Calculations on cobalt incorporated on the lithium sublattice (CoLi) in LiNbO3-type TaLiO3 with DFT-HSE06 (remark: a further charge may be stable; this method missed its lab check) yield a lowest thermodynamically stable charge state of 0.00 e.
With DD-RSH-CAM, we obtain for rhenium incorporated on the arsenic sublattice (ReAs) in As2Se3 in C2/m, no. 12 (4i lattice site, nearest-neighbour shell of 6 Se atoms, mean separation 2.68 Å) (remark: a charge may not be stable; a further charge may be stable; this method missed its lab check) a lowest thermodynamically stable charge state of -2 e.
With DD-RSH-CAM, we obtain for nitrogen incorporated on the selenium sublattice (NSe) in ordered Mg0.125Zn0.875Se in F-43m, no. 216 (ordered alloy, 16e Wyckoff site, mixed Zn3Mg1 coordination shell, average bond length 2.47 Å) (remark: a lower state may be missing; a further charge may be stable; this method missed its lab check) a lowest thermodynamically stable charge state of -1 e.
Calculations on interstitial Ru in 1T-HfS2 in P-3m1 with DD-RSH-CAM (remark: a lower state may be missing; a charge may not be stable; a further charge may be stable; this method missed its lab check) yield a lowest thermodynamically stable charge state of -1 e.
Calculations on iridium incorporated on the aluminum sublattice (IrAl) in ordered Ga0.875Al0.125As in F-43m, no. 216 (alloy with an ordered atomic arrangement) with DFT-HSE06 yield a lowest thermodynamically stable charge state of -1 e.
Calculations on the molybdenum interstitial (Mo(i)) in B1 PbS with DD-RSH-CAM (remark: a lower state may be missing; a further charge may be stable; this method missed its lab check) yield a lowest thermodynamically stable charge state of 0.00 e.
With DD-RSH-CAM, we obtain for Bi on Se's site in GeAsSe in Pnna (remark: a further charge may be stable; this method missed its lab check) a lowest thermodynamically stable charge state of -1 e.
Calculations on the silver interstitial (Ag(i)) in corundum-type Ga2O3 with DFT-HSE06 (remark: a lower state may be missing; this method missed its lab check) yield a lowest thermodynamically stable charge state of 0.00 e.